DFT results

r2SCAN+rVV10 run on one Cs atom on free-standing monolayer h-BN with a single B vacancy whose 3 rim atoms are replaced by O, at the transition state for passing through finished: distance from the sheet's mid-plane = 0.01 angstrom, Bader partial charge of cesium = 0.83 e, Hirshfeld spin moment of Cs = 0.04 μ_B, total spin moment of the cell = 1 μ_B, minimum Cs–O separation = 2.60 angstrom, minimum Cs–N separation = 2.61 angstrom
r2SCAN+rVV10 run on Bi/1H-MoTe2 free-standing monolayer with one Te2 double vacancy, both Te atoms of a column removed (one Bi atom), where it lands (remark: this method missed its lab check) finished: distance from the sheet's mid-plane = 2.25 angstrom
r2SCAN+rVV10 run on Cd adatom on free-standing graphene with a tetravacancy (one C and its three nearest neighbours removed), where it lands (remark: this method missed its lab check) finished: distance from the sheet's mid-plane = 2.95 angstrom
r2SCAN+rVV10 run on Bi single atom on freestanding graphene with a one-hexagon pore whose 6 edge atoms are singly passivated by H, where it lands (remark: this method missed its lab check) finished: distance from the sheet's mid-plane = 2.83 angstrom